Calculations on In2Ge5 in R-3m with WC (remark: doubtful: it includes the strain energy of another functional's geometry) yield a formation energy of 0.20 eV/atom.